Calculated properties

GGA-PBEsol run on WMoN2 in Pmm2, Sb substituting for W, 12.5% Sb finished: near-Fermi-level density of states (DOS, window half-width ≈ 0.4 eV) = 0.472 states/eV per atom
PET-OMat-S (machine-learned potential) run on Hg in P6/mmm, (11-20) surface, 14.0 Å film finished: surface energy = 0.05 J m⁻²
PET-MAD-S 1.6 (machine-learned potential) run on B1 HfN, (001) face, film thickness 9.0 Å finished: surface energy = 1.42 J m⁻²
GGA-PBEsol run on cuprite Cu2O, neutral H(i) defect, 24-atom host supercell, O-rich regime finished: defect formation enthalpy ΔH_f = 1.13 eV
PET-OMat-S (machine-learned potential) run on FeB-type TiB, (001) face, film thickness 4.6 Å finished: surface energy = 2.76 J m⁻²
r2SCAN meta-GGA run on L10 PdAu, (110) face, film thickness 12.0 Å (remark: doubtful) finished: near-Fermi-level density of states (DOS, window half-width ≈ 0.2 eV) = 0.605 states/eV per atom
GGA-PBE run on YSc3InN5 in I4mm, (110) surface, 9.2 Å film (remark: doubtful: it includes the strain energy of another functional's geometry) finished: surface energy = 0.84 J m⁻²
GGA-PBEsol run on GeSi2C3 in No. 8, neutral Vac(Si) defect (site 3 of 4), 36 atoms per supercell, pure elements as reference finished: defect formation enthalpy ΔH_f = 1.67 eV
r2SCAN meta-GGA run on ordered Hf0.75Zr0.25O2 in No. 10, neutral Vac(O) defect (site 4 of 4), 24 atoms per supercell, pure elements as reference (remark: doubtful: it includes the strain energy of another functional's geometry) finished: defect formation enthalpy ΔH_f = 7.54 eV
GGA-PBEsol run on GaB2As3 in No. 156 finished: cell length a = 3.572 Å, length of lattice vector c = 8.964 Å
GGA-PBE run on PtPdRu2Ni2Si3 in No. 38 finished: theoretical E_g = 0.00 eV
GGA-PBE run on Ga2AlP3 in Imm2 finished: theoretical smallest direct gap = 2.017 eV
PW91 run on CoNi2S4 in I41/amd, neutral Ni vacancy, 28-atom cell, from the pure elements (remark: doubtful: it includes the strain energy of another functional's geometry) finished: defect formation enthalpy ΔH_f = 1.99 eV
GGA-PBEsol run on ordered Hf0.25Zr0.25Ti0.5N in No. 2, vanadium dopant on a Ti site, 1/8 substitution finished: near-Fermi-level density of states (DOS, window half-width ≈ 0.4 eV) = 0.403 states/eV per atom
PET-MAD-S 1.6 (machine-learned potential) run on CaZnBiF in No. 129, (100) face, film thickness 4.2 Å finished: surface energy = 0.37 J m⁻²
GGA-PBE run on YScAlN3 in No. 156, (11-20) face, film thickness 8.0 Å finished: IP = 2.85 eV
GGA-PBEsol run on Mn3Fe2Pt3Ni4 in No. 6 (remark: not the ground state) finished: E_f = -0.08 eV/atom
GGA-PBEsol run on InSb in No. 44, (100) face, film thickness 16.8 Å (remark: doubtful) finished: near-Fermi-level density of states (DOS, window half-width ≈ 0.2 eV) = 0.395 states/eV per atom
vdW-DF2 run on matlockite-type SrFCl, (100) face, film thickness 8.3 Å finished: electron affinity χ = 1.36 eV
GGA-PBEsol run on CoCuAl3 in No. 156, (11-20) face, film thickness 6.1 Å finished: work function φ = 4.73 eV
PW91 run on TiGeSi in C2/c, (001) surface, 4.4 Å film (remark: doubtful: it includes the strain energy of another functional's geometry) finished: surface energy = 1.52 J m⁻²
PET-OMat-S (machine-learned potential) run on tetragonal Fe2As in No. 129 finished: E_f = -0.07 eV/atom
HSE06 hybrid DFT run on SnGeSi4 in No. 44, (010) face, 8.1 Å film with H-terminated surfaces finished: theoretical E_g = 1.58 eV
r2SCAN meta-GGA run on BaCd11 in I41/amd, In substituting for Cd (site 2 of 3), 1 in 22 finished: energy of substitution = 0.18 eV